Compound & Theory & Remark & Metal work function after separation from the dielectric [eV] & Rigid work of separation [J/m²] \\
\hline
crystalline Nb3MoN4 on amorphous ZrO2 & r²SCAN & a learned potential made the glass & 3.055 & 2.325 \\